Calculated properties

At the mBJ level, Mg4SiGe3N8 (P1) shows a m$_{e}$* of 0.35 mₑ.